Relaxed structures from a DFT study of an O vacancy holding one H in amorphous In-Sn-Zn oxide (In:Sn:Zn = 1:1:1)

They can include metastable forms and reference structures, such as a clean host or a free molecule. Learned potentials proposed many of the starting structures, and made any amorphous part.

A periodic cell (HIn20O89Sn20Zn20, charge +1), relaxed in r2SCAN:
150
Lattice="12.4666 0 0 0 12.4666 0 0 0 12.4666" pbc="T T T"
O 4.34 9.349 0.149
Sn 5.594 3.145 0.15
O 11.39 5.368 0.339
O 7.15 9.664 0.266
O 12.139 10.795 0.284
Sn 10.142 10.994 0.268
Zn 1.001 5.63 0.417
O 8.956 6.693 0.651
Sn 10.942 7.385 0.771
Zn 1.245 11.753 0.821
O 5.659 12.087 0.785
O 4.093 2.022 1.033
O 0.585 7.621 1.044
In 8.812 1.56 1.064
Zn 2.237 2.608 1.06
O 10.523 2.751 1.161
O 8.586 11.846 1.212
O 5.325 4.791 1.274
Zn 7.921 8.197 1.264
O 10.106 9.209 1.353
O 0.899 1.154 1.471
O 6.774 2.118 1.483
O 1.802 4.423 1.707
Zn 3.574 5.52 1.71
Sn 6.819 10.829 1.943
O 1.985 10.297 2.002
In 10.341 4.598 2.096
Zn 6.907 5.453 2.081
O 3.131 7.515 2.13
Sn 5.275 0.989 2.393
O 8.296 4.324 2.545
O 6.574 7.233 2.522
Zn 4.866 8.215 2.528
O 10.724 6.628 2.692
Sn 1.393 8.363 2.791
O 4.989 10.104 2.787
O 7.874 9.46 2.952
O 3.527 0.343 3.058
O 8.865 1.397 3.213
Zn 9.851 9.688 3.273
O 11.557 12.129 3.347
O 11.935 3.97 3.386
Sn 3.246 10.935 3.492
O 6.482 12.171 3.524
In 0.676 1.096 3.57
Sn 1.363 4.646 3.695
O 12.128 9.029 3.678
O 5.437 2.515 3.752
O 3.411 4.95 3.821
O 0.876 6.615 3.797
O 2.091 2.676 3.979
In 7.625 2.908 3.96
In 7.301 7.994 4.4
O 2.458 9.217 4.375
Sn 10.054 0.484 4.501
Sn 11.447 7.226 4.522
Zn 12.315 10.783 4.59
O 5.079 7.92 4.653
O 9.537 11.025 4.687
O 1.588 11.894 4.658
Sn 3.901 3.106 4.834
O 9.643 8.22 4.774
O 9.405 3.421 5.044
Zn 4.265 6.18 5.047
O 11.708 1.672 5.056
Sn 11.349 3.682 5.313
Zn 6.297 11.274 5.327
O 4.159 10.986 5.469
O 10.754 5.66 5.593
O 0.797 4.415 5.71
Sn 3.836 8.975 5.83
O 7.274 6.466 5.9
O 7.011 3.085 5.98
O 7.24 9.498 5.966
O 4.63 4.547 6.066
O 9.047 0.931 6.222
O 12.419 7.49 6.33
In 9.494 9.682 6.325
In 2.546 0.064 6.395
O 3.657 1.81 6.376
O 11.756 10.349 6.419
O 3.295 7.138 6.47
Zn 9.155 6.099 6.551
Sn 8.853 2.858 6.95
Sn 6.383 4.721 7.092
O 10.874 3.322 7.28
O 6.365 11.926 7.293
In 0.517 5.628 7.38
Sn 0.821 8.96 7.352
In 6.929 8.023 7.548
O 4.77 9.092 7.65
O 8.336 4.707 7.683
O 9.086 7.864 7.672
Zn 8.202 0.043 7.767
O 0.983 0.525 7.764
O 9.365 10.904 8.012
Zn 4.22 2.492 8.101
O 5.723 6.402 8.127
H 2.904 10.619 8.187
In 11.488 11.362 8.253
O 3.375 11.475 8.297
In 12.194 2.202 8.405
Sn 3.731 6.949 8.448
O 1.682 7.147 8.425
O 5.762 3.419 8.499
O 1.074 3.764 8.561
Sn 5.465 10.763 8.585
O 8.306 1.934 8.703
O 10.764 0.737 8.822
O 11.786 9.114 8.81
O 11.734 6.054 8.968
O 3.505 5.15 9.344
In 10.346 7.569 9.318
O 6.938 9.389 9.27
O 3.043 1.886 9.526
In 1.954 0.069 9.703
Zn 8.59 10.404 9.771
Zn 6.889 2.767 9.934
O 0.293 11.439 9.912
Sn 2.212 3.809 10.247
O 9.427 5.838 10.192
Zn 0.817 7.004 10.187
O 4.25 7.747 10.187
Sn 9.53 1.298 10.314
O 8.118 12.22 10.283
O 11.168 2.764 10.46
O 5.276 11.101 10.522
In 11.222 4.848 10.672
O 1.561 8.687 10.826
In 12.249 9.7 10.938
O 0.892 5.202 10.975
O 10.042 10.104 10.959
In 4.709 5.718 11.1
O 5.654 1.665 11.151
O 6.519 4.336 11.22
In 5.841 8.927 11.203
O 11.365 7.712 11.256
Zn 3.7 1.498 11.441
Zn 6.596 12.458 11.424
O 8.355 2.317 11.54
O 3.822 3.695 11.531
In 7.962 5.797 11.529
O 1.379 2.479 11.627
O 6.327 6.985 11.716
O 2.644 12.267 11.746
O 10.467 0.479 12.013
O 3.059 6.151 12.34
Zn 4.111 11.179 12.289
In 11.973 1.954 12.415
In 2.724 8.163 12.392

A periodic cell (HIn20O89Sn20Zn20, charge +1), relaxed in HSE06:
150
Lattice="12.4666 0 0 0 12.4666 0 0 0 12.4666" pbc="T T T"
O 4.296 9.367 0.074
Sn 5.592 3.15 0.154
O 12.145 10.813 0.24
O 11.369 5.378 0.349
O 7.11 9.65 0.264
Sn 10.158 10.999 0.256
Zn 0.981 5.637 0.442
O 8.943 6.71 0.645
Sn 10.927 7.394 0.778
Zn 1.245 11.753 0.83
O 5.669 12.097 0.768
O 4.097 2.03 1.033
In 8.806 1.55 1.074
Zn 2.231 2.607 1.076
O 0.572 7.623 1.069
O 10.502 2.757 1.169
O 8.592 11.835 1.184
O 5.324 4.778 1.29
Zn 7.889 8.194 1.269
O 10.127 9.23 1.352
O 0.883 1.156 1.488
O 6.769 2.119 1.478
O 1.801 4.431 1.727
Zn 3.568 5.512 1.702
Sn 6.807 10.827 1.92
O 1.972 10.294 2.027
In 10.338 4.603 2.107
Zn 6.898 5.439 2.108
O 3.122 7.524 2.131
Sn 5.277 0.986 2.38
O 6.577 7.223 2.548
O 8.302 4.327 2.578
Zn 4.861 8.204 2.573
O 10.72 6.635 2.689
O 4.975 10.102 2.742
Sn 1.392 8.36 2.808
O 7.857 9.465 2.944
O 3.536 0.319 3.021
O 8.863 1.378 3.225
Zn 9.83 9.697 3.273
O 11.935 3.993 3.392
O 11.569 12.128 3.388
Sn 3.258 10.927 3.488
O 6.47 12.157 3.491
In 0.681 1.09 3.582
Sn 1.361 4.646 3.709
O 12.148 9.017 3.705
O 5.437 2.49 3.76
O 3.398 4.942 3.844
O 0.873 6.61 3.8
O 2.091 2.678 3.994
In 7.64 2.896 3.967
In 7.305 8 4.404
O 2.475 9.217 4.376
Sn 10.061 0.487 4.513
Sn 11.448 7.222 4.52
Zn 12.332 10.776 4.614
O 5.078 7.924 4.663
O 9.545 11.033 4.7
O 1.613 11.911 4.674
Sn 3.908 3.105 4.825
O 9.654 8.228 4.778
O 11.705 1.687 5.032
O 9.418 3.4 5.048
Zn 4.265 6.177 5.066
Sn 11.349 3.685 5.308
Zn 6.291 11.272 5.318
O 4.177 10.97 5.442
O 10.739 5.656 5.564
O 0.781 4.421 5.716
Sn 3.841 8.98 5.831
O 7.276 6.473 5.891
O 7.036 3.087 5.975
O 4.661 4.532 6.048
O 7.251 9.484 5.967
O 9.077 0.937 6.237
O 12.407 7.468 6.336
In 9.492 9.682 6.324
In 2.538 0.103 6.399
O 3.658 1.83 6.373
O 11.76 10.346 6.442
Zn 9.15 6.11 6.534
O 3.308 7.153 6.479
Sn 8.868 2.86 6.948
Sn 6.397 4.712 7.082
O 10.885 3.309 7.268
O 6.379 11.917 7.289
In 0.506 5.615 7.392
Sn 0.81 8.938 7.355
In 6.929 8.018 7.544
O 4.782 9.114 7.628
O 8.341 4.704 7.66
O 9.078 7.862 7.686
Zn 8.209 0.054 7.781
O 1.008 0.574 7.774
O 9.371 10.898 8.005
Zn 4.205 2.525 8.112
O 5.718 6.396 8.084
H 2.906 10.632 8.153
In 11.471 11.338 8.268
O 3.377 11.482 8.263
In 12.191 2.207 8.412
Sn 3.729 6.911 8.436
O 1.688 7.106 8.414
O 5.78 3.418 8.484
O 1.058 3.766 8.595
Sn 5.472 10.76 8.563
O 8.347 1.959 8.71
O 11.778 9.071 8.809
O 10.811 0.721 8.876
O 11.734 6.033 8.984
O 3.503 5.127 9.347
In 10.35 7.541 9.312
O 6.926 9.386 9.263
O 3.023 1.905 9.538
In 1.967 0.065 9.685
Zn 8.583 10.408 9.765
O 0.365 11.352 9.831
Zn 6.901 2.786 9.937
O 4.261 7.721 10.143
O 9.428 5.832 10.208
Zn 0.824 6.987 10.177
O 8.123 12.236 10.242
Sn 9.542 1.299 10.324
Sn 2.196 3.813 10.272
O 11.154 2.777 10.48
O 5.287 11.117 10.483
In 11.219 4.849 10.693
O 1.538 8.648 10.858
In 12.246 9.683 10.926
O 10.048 10.136 10.949
O 0.887 5.203 11
In 4.699 5.721 11.098
O 5.651 1.69 11.151
O 6.53 4.345 11.248
In 5.814 8.923 11.184
O 11.325 7.725 11.272
Zn 6.603 0.02 11.393
Zn 3.697 1.518 11.436
O 3.818 3.708 11.537
In 7.954 5.825 11.522
O 8.348 2.272 11.552
O 1.358 2.507 11.659
O 6.315 6.988 11.684
O 2.642 12.286 11.721
O 10.48 0.486 12.017
O 3.071 6.164 12.341
Zn 4.125 11.204 12.253
In 11.959 1.969 12.435
In 2.703 8.161 12.421

A periodic cell (HIn20O89Sn20Zn20, charge +1), relaxed in r2SCAN:
150
Lattice="12.4666 0 0 0 12.4666 0 0 0 12.4666" pbc="T T T"
O 4.29 9.403 0.082
Sn 5.582 3.172 0.161
O 7.114 9.677 0.244
O 12.127 10.895 0.17
Sn 10.112 11.036 0.289
O 11.343 5.368 0.355
Zn 0.959 5.66 0.424
O 8.895 6.705 0.667
Sn 10.875 7.372 0.791
Zn 1.249 11.781 0.798
O 5.638 12.109 0.781
O 0.524 7.642 1.013
In 8.786 1.573 1.066
O 4.08 2.057 1.055
Zn 2.222 2.638 1.097
O 10.488 2.772 1.179
Zn 7.795 8.174 1.238
O 8.55 11.852 1.231
O 5.309 4.819 1.279
O 10.145 9.246 1.341
O 0.893 1.166 1.475
O 6.761 2.136 1.491
O 1.79 4.465 1.704
Zn 3.554 5.542 1.684
Sn 6.788 10.826 1.928
O 1.937 10.316 1.991
In 10.319 4.592 2.137
Zn 6.888 5.436 2.118
O 3.093 7.53 2.086
Sn 5.253 0.994 2.392
O 6.521 7.215 2.539
O 8.278 4.326 2.595
Zn 4.814 8.194 2.583
O 10.674 6.627 2.702
O 4.961 10.09 2.734
Sn 1.358 8.369 2.757
O 7.852 9.437 2.918
O 3.493 0.329 3.017
O 8.858 1.38 3.217
Zn 9.826 9.672 3.259
O 11.583 12.114 3.333
O 11.935 3.981 3.391
Sn 3.237 10.921 3.472
O 6.452 12.16 3.51
In 0.728 1.068 3.582
Sn 1.362 4.658 3.694
O 12.105 9.015 3.675
O 5.429 2.5 3.769
O 3.407 4.962 3.836
O 0.85 6.62 3.773
O 2.101 2.688 3.932
In 7.618 2.881 3.978
O 2.443 9.201 4.339
In 7.282 7.988 4.395
Sn 10.08 0.474 4.48
Sn 11.427 7.208 4.52
Zn 12.337 10.769 4.569
O 5.051 7.939 4.668
O 9.531 11.02 4.661
O 1.61 11.88 4.694
Sn 3.889 3.116 4.838
O 9.626 8.206 4.771
O 11.737 1.654 5.03
O 9.427 3.38 5.042
Zn 4.294 6.178 5.058
Sn 11.369 3.649 5.317
Zn 6.292 11.26 5.31
O 4.176 10.954 5.421
O 10.736 5.625 5.578
O 0.807 4.4 5.708
Sn 3.772 8.974 5.848
O 7.244 6.448 5.892
O 7.245 9.489 5.939
O 7.031 3.05 6.001
O 4.663 4.542 6.067
O 9.141 0.908 6.241
O 12.382 7.438 6.33
In 9.468 9.689 6.308
O 3.614 1.841 6.372
O 11.752 10.313 6.384
In 2.629 12.46 6.434
Zn 9.129 6.101 6.506
O 3.281 7.107 6.465
Sn 8.878 2.839 6.947
Sn 6.404 4.713 7.102
O 6.412 11.894 7.243
O 10.906 3.246 7.29
Sn 0.827 8.911 7.291
In 0.509 5.59 7.387
In 6.883 8.06 7.545
O 9.046 7.865 7.64
O 4.764 9.08 7.631
Zn 8.2 0.019 7.719
O 8.364 4.693 7.665
O 0.965 0.479 7.812
O 9.401 10.919 8.006
Zn 4.248 2.493 8.085
O 5.729 6.398 8.145
In 11.545 11.302 8.211
O 3.541 11.734 8.214
Sn 3.731 6.951 8.436
O 1.672 7.13 8.408
In 12.216 2.166 8.468
O 5.815 3.388 8.506
Sn 5.339 10.842 8.524
O 1.042 3.778 8.59
O 8.404 1.875 8.697
O 11.75 9.111 8.802
O 11.718 6.051 8.968
O 11.024 0.56 9.158
O 6.897 9.441 9.238
O 3.503 5.158 9.343
In 10.299 7.532 9.26
O 3.043 2.007 9.537
In 2.185 0.089 9.588
H 1.378 10.223 9.706
Zn 8.546 10.428 9.74
O 0.791 11.014 9.737
Zn 6.924 2.765 9.965
Zn 0.793 6.983 10.145
O 9.384 5.815 10.164
O 4.195 7.771 10.18
Sn 2.198 3.85 10.268
O 8.124 12.223 10.342
Sn 9.541 1.272 10.351
O 11.141 2.777 10.475
O 5.258 11.133 10.498
In 11.183 4.857 10.685
O 1.464 8.682 10.809
O 0.853 5.227 10.987
In 12.089 9.595 11.007
O 10.013 10.178 10.956
In 4.703 5.741 11.094
In 5.809 8.981 11.148
O 5.633 1.693 11.164
O 6.504 4.363 11.231
O 11.232 7.669 11.254
Zn 6.56 0.007 11.408
Zn 3.667 1.571 11.47
O 8.339 2.341 11.518
In 7.934 5.831 11.515
O 3.81 3.734 11.56
O 1.361 2.545 11.668
O 6.307 7.036 11.684
O 2.63 12.33 11.704
O 10.427 0.53 12.104
O 3.031 6.168 12.308
In 2.722 8.177 12.329
Zn 4.098 11.237 12.256
In 11.963 2.001 12.45

A periodic cell (HIn20O89Sn20Zn20, charge +1), relaxed in HSE06:
150
Lattice="12.4666 0 0 0 12.4666 0 0 0 12.4666" pbc="T T T"
O 4.248 9.41 0.014
Sn 5.578 3.176 0.164
O 7.072 9.662 0.246
O 12.125 10.894 0.153
Sn 10.121 11.036 0.276
O 11.328 5.377 0.357
Zn 0.941 5.659 0.443
O 8.886 6.721 0.657
Sn 10.864 7.379 0.797
Zn 1.24 11.776 0.813
O 5.648 12.116 0.768
O 0.518 7.646 1.037
In 8.783 1.565 1.066
O 4.083 2.06 1.052
Zn 2.216 2.633 1.111
O 10.474 2.776 1.174
Zn 7.775 8.174 1.245
O 8.553 11.844 1.201
O 5.306 4.803 1.297
O 10.157 9.26 1.342
O 0.878 1.164 1.492
O 6.758 2.137 1.482
O 1.789 4.471 1.723
Zn 3.546 5.538 1.674
Sn 6.777 10.825 1.909
O 1.93 10.31 2.016
In 10.319 4.594 2.139
Zn 6.88 5.424 2.139
O 3.086 7.538 2.092
Sn 5.258 0.992 2.379
O 8.286 4.327 2.616
O 6.527 7.208 2.558
Zn 4.814 8.193 2.608
O 10.678 6.629 2.696
O 4.947 10.093 2.699
Sn 1.36 8.365 2.779
O 7.835 9.445 2.915
O 3.507 0.31 2.988
O 8.862 1.366 3.22
Zn 9.805 9.682 3.261
O 11.935 3.999 3.394
O 11.594 12.116 3.375
Sn 3.245 10.919 3.472
O 6.445 12.151 3.481
In 0.729 1.066 3.597
Sn 1.36 4.657 3.707
O 12.128 9.004 3.704
O 5.43 2.481 3.771
O 0.848 6.614 3.779
O 2.099 2.69 3.948
O 3.393 4.953 3.861
In 7.634 2.872 3.981
O 2.461 9.205 4.347
In 7.284 7.992 4.398
Sn 10.084 0.479 4.49
Sn 11.427 7.205 4.517
Zn 12.35 10.767 4.599
O 5.054 7.94 4.673
O 9.542 11.028 4.675
O 1.634 11.898 4.708
Sn 3.898 3.115 4.829
O 9.636 8.214 4.772
O 11.73 1.672 5.012
O 9.437 3.363 5.044
Zn 4.288 6.177 5.075
Sn 11.365 3.657 5.31
Zn 6.293 11.263 5.306
O 4.188 10.948 5.405
O 10.717 5.625 5.545
O 0.787 4.409 5.713
Sn 3.792 8.983 5.846
O 7.248 6.459 5.885
O 7.257 9.476 5.939
O 7.054 3.058 5.99
O 4.69 4.531 6.049
O 9.149 0.915 6.243
O 12.362 7.418 6.34
In 9.466 9.687 6.304
In 2.633 0.023 6.442
O 3.617 1.861 6.369
O 11.755 10.313 6.415
Zn 9.126 6.114 6.498
O 3.294 7.133 6.473
Sn 8.891 2.842 6.944
Sn 6.418 4.708 7.089
O 6.426 11.885 7.244
O 10.916 3.24 7.277
Sn 0.815 8.889 7.287
In 0.498 5.574 7.403
In 6.884 8.059 7.545
O 8.369 4.691 7.645
O 4.782 9.107 7.608
Zn 8.21 0.031 7.732
O 9.045 7.865 7.66
O 0.997 0.511 7.825
O 9.398 10.905 8
Zn 4.235 2.525 8.097
O 5.723 6.394 8.1
In 11.518 11.273 8.24
O 3.551 11.744 8.2
Sn 3.729 6.911 8.423
O 1.677 7.087 8.396
In 12.217 2.16 8.456
O 5.83 3.395 8.491
Sn 5.344 10.844 8.508
O 1.027 3.773 8.618
O 8.431 1.899 8.697
O 11.752 9.087 8.815
O 11.717 6.037 8.984
O 11.026 0.561 9.142
O 6.887 9.43 9.238
O 3.502 5.133 9.345
In 10.306 7.512 9.264
O 3.03 2.013 9.549
In 2.196 0.078 9.578
H 1.355 10.214 9.672
Zn 8.537 10.426 9.738
O 0.786 11.009 9.719
Zn 6.932 2.784 9.967
Zn 0.809 6.973 10.138
O 4.205 7.743 10.136
O 9.394 5.811 10.186
Sn 9.554 1.272 10.348
Sn 2.186 3.846 10.287
O 8.133 12.237 10.302
O 11.139 2.775 10.482
O 5.274 11.141 10.47
In 11.187 4.848 10.697
O 1.451 8.666 10.827
O 0.853 5.226 11.003
In 12.089 9.584 11.01
O 10.018 10.194 10.95
In 4.692 5.743 11.091
In 5.784 8.972 11.13
O 5.633 1.713 11.165
O 6.513 4.37 11.258
O 11.207 7.685 11.272
Zn 6.569 0.029 11.379
Zn 3.67 1.581 11.464
O 8.343 2.303 11.521
In 7.929 5.854 11.508
O 3.808 3.747 11.566
O 1.344 2.566 11.697
O 6.296 7.034 11.651
O 2.632 12.337 11.68
O 10.44 0.527 12.096
Zn 4.115 11.252 12.229
O 3.04 6.186 12.308
In 2.689 8.179 12.362
In 11.954 2.001 12.461

A periodic cell (HIn20O89Sn20Zn20, charge +1), relaxed in r2SCAN:
150
Lattice="12.4666 0 0 0 12.4666 0 0 0 12.4666" pbc="T T T"
Sn 5.582 3.118 0.134
O 4.391 9.296 0.195
O 11.353 5.348 0.324
O 7.155 9.675 0.282
O 12.143 10.754 0.322
Sn 10.147 10.992 0.294
Zn 0.981 5.611 0.4
O 8.923 6.681 0.645
Sn 10.901 7.362 0.746
Zn 1.251 11.745 0.796
O 5.66 12.091 0.81
O 4.086 2.007 1.037
O 0.531 7.588 0.953
In 8.811 1.559 1.076
Zn 2.235 2.601 1.107
O 10.525 2.737 1.191
O 5.32 4.789 1.233
Zn 7.918 8.201 1.265
O 8.599 11.843 1.255
O 10.084 9.195 1.37
O 0.913 1.123 1.499
O 6.77 2.123 1.482
O 1.791 4.431 1.703
Zn 3.568 5.513 1.707
Sn 6.829 10.848 1.957
In 10.332 4.593 2.105
Zn 6.892 5.453 2.056
O 3.117 7.513 2.092
O 1.99 10.296 2.061
Zn 4.861 8.262 2.329
Sn 5.281 1.009 2.409
O 6.541 7.241 2.477
O 8.285 4.35 2.572
Sn 1.356 8.326 2.631
O 10.716 6.634 2.682
O 4.965 10.117 2.781
O 7.838 9.453 2.972
O 3.534 0.388 3.106
O 8.836 1.413 3.226
Zn 9.795 9.677 3.279
O 11.546 12.16 3.341
O 11.92 3.981 3.397
Sn 3.268 10.975 3.494
O 6.478 12.172 3.541
In 0.709 1.066 3.606
Sn 1.352 4.645 3.685
O 0.872 6.617 3.738
O 12.217 9.029 3.696
O 5.433 2.538 3.76
O 3.4 4.941 3.813
O 2.083 2.677 3.958
In 7.613 2.936 3.982
In 7.243 7.975 4.391
O 2.435 9.095 4.434
Sn 10.041 0.516 4.506
Sn 11.462 7.224 4.514
O 5.046 7.918 4.594
Zn 12.191 10.812 4.585
O 9.542 11.039 4.681
O 1.615 11.808 4.688
O 9.671 8.236 4.763
Sn 3.883 3.097 4.851
H 1.654 9.378 4.942
Zn 4.247 6.181 5.024
O 11.714 1.671 5.062
O 9.405 3.415 5.061
Sn 11.349 3.682 5.326
Zn 6.378 11.289 5.347
O 4.177 10.927 5.429
O 10.744 5.664 5.59
O 0.8 4.418 5.702
O 7.24 6.476 5.91
Sn 3.972 8.964 5.896
O 7.005 3.083 6.001
O 7.232 9.476 5.952
O 4.623 4.56 6.057
O 9.046 0.934 6.233
O 12.455 7.473 6.31
In 9.496 9.68 6.33
O 3.615 1.799 6.367
O 11.725 10.334 6.408
Zn 9.126 6.093 6.527
O 3.34 7.155 6.492
In 2.595 12.438 6.47
Sn 8.851 2.86 6.97
Sn 6.35 4.706 7.119
O 10.882 3.311 7.294
O 6.419 11.89 7.285
In 0.511 5.61 7.382
Sn 0.827 8.939 7.393
In 6.931 8.044 7.593
O 8.313 4.712 7.685
O 9.079 7.857 7.661
O 4.823 9.078 7.708
Zn 8.225 0.032 7.787
O 0.938 0.45 7.751
O 9.392 10.897 8.02
Zn 4.178 2.399 8.127
O 5.724 6.4 8.178
In 11.528 11.384 8.237
O 3.527 11.694 8.255
In 12.217 2.159 8.405
O 1.679 7.135 8.423
O 5.708 3.381 8.498
Sn 3.726 6.948 8.477
O 1.054 3.761 8.568
Sn 5.356 10.854 8.585
O 8.303 1.939 8.721
O 10.745 0.735 8.822
O 11.777 9.104 8.81
O 11.721 6.052 8.958
In 10.323 7.557 9.306
O 6.934 9.427 9.28
O 3.489 5.153 9.36
O 2.956 1.876 9.553
In 2.062 12.358 9.63
Zn 8.59 10.413 9.768
Zn 6.863 2.731 9.918
O 0.284 11.458 9.945
O 9.422 5.811 10.177
Zn 0.753 7 10.168
O 4.199 7.765 10.234
Sn 9.538 1.294 10.333
Sn 2.196 3.793 10.258
O 8.123 12.225 10.298
O 11.179 2.738 10.478
O 5.276 11.073 10.566
In 11.213 4.819 10.655
O 1.517 8.689 10.777
In 12.215 9.709 10.937
O 0.875 5.206 10.962
O 10.027 10.115 10.985
O 5.627 1.636 11.141
In 4.732 5.666 11.087
O 6.525 4.304 11.206
O 11.319 7.714 11.236
In 5.892 8.943 11.178
Zn 3.646 1.476 11.44
Zn 6.589 12.447 11.422
O 3.836 3.667 11.508
In 7.96 5.769 11.513
O 8.355 2.305 11.561
O 6.333 6.976 11.647
O 1.378 2.532 11.708
O 2.65 12.206 11.755
O 10.473 0.471 12.042
In 2.835 8.108 12.168
O 3.07 6.102 12.323
Zn 4.136 11.146 12.324
In 11.982 1.945 12.444

A periodic cell (HIn20O89Sn20Zn20, charge +1), relaxed in HSE06:
150
Lattice="12.4666 0 0 0 12.4666 0 0 0 12.4666" pbc="T T T"
Sn 5.582 3.121 0.143
O 4.36 9.342 0.103
O 11.326 5.356 0.334
O 7.125 9.658 0.282
O 12.146 10.769 0.282
Sn 10.158 10.994 0.283
Zn 0.959 5.624 0.422
O 8.903 6.696 0.642
Sn 10.879 7.369 0.755
Zn 1.25 11.745 0.8
O 5.674 12.105 0.792
O 4.093 2.017 1.039
O 0.501 7.584 0.979
In 8.804 1.544 1.091
Zn 2.23 2.599 1.111
O 10.503 2.739 1.199
O 5.32 4.779 1.249
O 8.6 11.83 1.227
Zn 7.885 8.195 1.28
O 10.1 9.214 1.373
O 0.897 1.127 1.512
O 6.766 2.126 1.483
O 1.791 4.44 1.717
Zn 3.56 5.508 1.692
Sn 6.81 10.839 1.931
In 10.328 4.595 2.115
Zn 6.885 5.433 2.088
O 3.111 7.523 2.08
O 1.972 10.294 2.092
Sn 5.285 1.005 2.397
O 6.55 7.222 2.523
Zn 4.85 8.225 2.457
O 8.292 4.345 2.603
Sn 1.355 8.321 2.631
O 10.706 6.637 2.682
O 4.942 10.111 2.737
O 7.814 9.459 2.967
O 3.543 0.363 3.065
O 8.833 1.389 3.242
Zn 9.768 9.692 3.28
O 11.921 3.997 3.397
O 11.557 12.16 3.381
Sn 3.272 10.97 3.492
O 6.463 12.153 3.508
In 0.711 1.065 3.614
Sn 1.351 4.645 3.694
O 0.869 6.611 3.734
O 12.248 9.014 3.724
O 5.434 2.51 3.771
O 3.388 4.937 3.838
O 2.084 2.68 3.97
In 7.627 2.92 3.992
In 7.259 7.981 4.407
O 2.448 9.086 4.442
Sn 10.05 0.519 4.521
Sn 11.464 7.219 4.508
O 5.045 7.924 4.613
Zn 12.213 10.804 4.602
O 9.549 11.049 4.697
O 1.642 11.832 4.7
Sn 3.89 3.099 4.841
O 9.686 8.247 4.767
H 1.658 9.33 4.945
O 11.713 1.688 5.041
O 9.417 3.39 5.063
Zn 4.242 6.176 5.051
Sn 11.347 3.687 5.316
Zn 6.378 11.283 5.337
O 4.189 10.912 5.405
O 10.723 5.66 5.552
O 0.782 4.426 5.704
O 7.241 6.486 5.908
Sn 3.968 8.972 5.904
O 7.031 3.089 5.998
O 4.654 4.545 6.043
O 7.249 9.467 5.954
O 9.078 0.942 6.253
O 12.434 7.446 6.316
In 9.503 9.682 6.332
O 3.613 1.822 6.363
O 11.732 10.332 6.427
In 2.592 0.006 6.473
Zn 9.125 6.108 6.517
O 3.354 7.171 6.508
Sn 8.867 2.865 6.969
Sn 6.367 4.704 7.111
O 10.894 3.307 7.28
O 6.434 11.888 7.277
In 0.495 5.592 7.393
Sn 0.811 8.911 7.391
In 6.929 8.047 7.595
O 8.321 4.713 7.664
O 9.071 7.858 7.676
O 4.843 9.109 7.685
Zn 8.234 0.043 7.806
O 0.954 0.488 7.754
O 9.409 10.896 8.012
Zn 4.169 2.439 8.129
O 5.715 6.399 8.143
In 11.526 11.376 8.24
O 3.531 11.71 8.232
In 12.216 2.168 8.402
O 1.679 7.09 8.411
O 5.729 3.39 8.487
Sn 3.718 6.908 8.473
O 1.041 3.76 8.597
Sn 5.357 10.868 8.559
O 8.345 1.973 8.73
O 11.772 9.055 8.808
O 10.792 0.727 8.869
O 11.714 6.026 8.973
In 10.325 7.528 9.303
O 6.928 9.421 9.278
O 3.49 5.128 9.366
O 2.946 1.896 9.556
In 2.07 12.37 9.611
Zn 8.59 10.415 9.756
Zn 6.878 2.755 9.921
O 0.346 11.369 9.871
O 9.418 5.804 10.193
Zn 0.749 6.978 10.156
O 4.19 7.748 10.199
O 8.134 12.242 10.242
Sn 9.551 1.297 10.342
Sn 2.18 3.794 10.282
O 11.158 2.752 10.503
O 5.301 11.108 10.521
In 11.203 4.82 10.68
O 1.486 8.641 10.807
In 12.206 9.688 10.925
O 0.866 5.2 10.986
O 10.031 10.139 10.979
O 5.628 1.665 11.142
In 4.728 5.657 11.082
O 6.537 4.314 11.237
In 5.878 8.952 11.156
O 11.273 7.721 11.252
Zn 6.61 0.018 11.387
Zn 3.652 1.498 11.428
O 3.828 3.673 11.518
In 7.949 5.805 11.506
O 8.342 2.247 11.576
O 6.314 6.983 11.601
O 1.355 2.547 11.725
O 2.645 12.234 11.725
O 10.487 0.473 12.042
In 2.856 8.103 12.145
O 3.083 6.111 12.314
Zn 4.153 11.19 12.274
In 11.966 1.958 12.462
